Simulation summary

crystal, symmetry, system, method, result
AsSbSe3, Pnma, -, "HSE06 with spin-orbit coupling where it matters, at 300 K", valence-band DOS effective mass md* from HSE06 1.01 m0
ordered Ga0.5Al0.5N, Pna2_1, -, BSE on r2SCAN, N K-edge linear dichroism 2.22 Mb; redshift of the first nitrogen K-edge peak from the conduction band onset by the Bethe-Salpeter equation -1.2 eV
intermetallic Tb2Rh3Sn5, Cmc2_1, -, DFT-r2SCAN, density 9.64 g/cm³; decomposition energy (negative if stable) -17 meV/atom; electronic density of states at the Fermi level N(EF) 0.40 per eV per atom
Ti5Si4 (titanium silicide), P4_12_12, (110) face, DFT-r2SCAN, surface formation energy 2.04 J m-2
Cu2Ti3O8 (copper titanium oxide), C2/m, -, Boltzmann equation in r2SCAN+U, "coherence fraction κC/κL at 300 K (r2SCAN+U, BTE) 18.47 %; mean relative phonon linewidth at 300 K (BTE, r2SCAN+U) 5.35 %"
NbTe3 (niobium telluride), Cmcm, (010) face, r2SCAN+rVV10, work function 5.01 eV
intermetallic HfMn3Pd12, Im-3m, -, DFT-r2SCAN, atomic volume 15.1 Å3/atom
W2Si (tungsten silicide), I4/mcm, -, optB86b-vdW, magnetic moment 0.00 μB per atom
intermetallic HfTa5Mo6, Immm, -, r2SCAN+rVV10, bulk modulus B 229 GPa
ordered Cd0.125Zn0.875O, P3m1, "temperature: 300, mass of: Cd, mass: 24.3", "Boltzmann equation in r2SCAN, with Cd's mass set to 24.3", "Tr(κph)/3 at T = 300 K from the phonon Boltzmann equation at the r2SCAN level, with one atomic species assigned a different mass 20.49 W/(m K); largest eigenvalue of κ_lat (r2SCAN, phonon BTE, T = 300 K, one element's mass altered) 22.36 W/(m K); lowest directional κL at 300 K (r2SCAN, phonon BTE, mass of one element altered) 19.55 W/(m K); κ_lat anisotropy ratio (max/min) at 300 K from the r2SCAN phonon BTE with mass substitution on a single element 1.14; orientationally averaged lattice thermal conductivity κl at 300 K with monoisotopic elements and mass substitution on one species (Peierls–Boltzmann equation, r2SCAN) 21.94 W/(m K); mean fractional linewidth ⟨Γ/ω⟩ at T = 300 K from the phonon BTE (r2SCAN, one element assigned a different mass) 1.04 %"
MgBe2Te3 (magnesium beryllium telluride), Cc, -, DFT-r2SCAN, bulk modulus B 50 GPa
Sr4Te3 (strontium telluride), R-3m, -, rev-vdW-DF2, magnetic moment 0.00 μB per atom
CaNd2ZrN4, Fmm2, (101) surface, DFT-r2SCAN, surface formation energy 0.91 J m-2
ordered Mg0.75Hg0.25Te, P-43m, -, DFT-r2SCAN, shear modulus G 13 GPa; modulus of elasticity in tension 36 GPa
HgBeS2 (mercury beryllium sulfide), I-42d, -, TASK, "excess of the minimum direct energy gap over Eg (DFT, TASK functional) 0.00 eV"
CuHg2GaTe4 (copper mercury gallium telluride), I-42m, -, r2SCAN+rVV10, shear modulus G 18 GPa; modulus of elasticity in tension 49 GPa
intermetallic CaPd2Au4, I4/mmm, -, DFT-r2SCAN, density 13.33 g/cm³; decomposition energy (negative if stable) -12 meV/atom; cohesive energy 3.88 eV atom⁻¹; electronic density of states at the Fermi level N(EF) 0.33 per eV per atom
Nb2SeTe2, P2_1/m, -, DFT-r2SCAN, shear modulus G 36 GPa; modulus of elasticity in tension 90 GPa
SbSe2, C2/m, -, DFT-HSE06, calculated band gap Eg 1.30 eV
LaNiSi2 (lanthanum nickel silicide), Cmcm, "(131) face, NM calculation", DFT-r2SCAN, work function 3.47 eV
Rh13Pt3, Amm2, -, "r2SCAN, from the optical spectrum", free-carrier plasma frequency ωp 7.62 eV
BeCu2SiTe4, I-4, -, DFT-r2SCAN, density 5.59 g/cm³; decomposition energy (negative if stable) 8 meV/atom; cohesive energy 3.37 eV atom⁻¹
NbO4Si, I4_1/amd, -, DFT-HSE06, calculated band gap Eg 2.25 eV
ilmenite-type magnesium metastannate, R-3, "gap: HSE06, wavelength: 589, thickness: 500", "an independent-particle absorption spectrum (r2SCAN, shifted to HSE06's gap)", calculated absorption onset relative to the band gap 0.22 eV; n at 589 nm 1.87; birefringence value (Δn) at λ = 589 nm 0.042
Sc3Cu4Ge4 (scandium copper germanide), Immm, -, DFT-PBEsol, magnetic moment 0.00 μB per atom
intermetallic HfRuGa, P-62m, -, DFT-r2SCAN, atomic volume 16.5 Å3/atom
Li4Ca3Si2N6, C2/m, (010) surface, DFT-r2SCAN, surface formation energy 1.13 J m-2
ordered In0.5Al0.5P, P-4m2, -, DFT-HSE06, E_f -0.52 eV atom⁻¹
B3Ba5ClO9, C222_1, temperature: 300, "Boltzmann equation in PET-MAD, on a structure that the potential relaxed and DFT didn't", "off-diagonal fraction κOD/κL at 300 K (phonon Boltzmann transport, MLFF) 32.95 %; fractional four-phonon scattering rate Γ4/Γ_tot of heat-carrying phonons at 300 K from the Boltzmann transport equation (BTE) using an ML interatomic potential 11.8 %; mean free path above which phonons carry half of the heat at 300 K (Boltzmann transport, machine-learned potential) 18.3 nm; BTE-calculated a-axis lattice thermal conductivity κL at T = 300 K using a machine learning potential (MLP) 0.97 W/(m K); lattice contribution to the thermal conductivity along b at 300 K (Boltzmann transport, ML interatomic potential) 1.00 W/(m K); lattice contribution to the c-axis thermal conductivity at 300 K from Boltzmann transport theory with a machine learning potential (MLP) 1.13 W/(m K)"
TiAs2, Pnnm, -, isotropic Eliashberg theory in r2SCAN, "superconducting critical temperature Tc (isotropic Migdal–Eliashberg, r2SCAN) 0.0 K"
intermetallic Ta6Mo(001), C2/m, -, DFT-r2SCAN, surface formation energy 2.83 J m-2
β-calcium chromite, -, -, DFT-r2SCAN, magnetic moment 0.00 μB per atom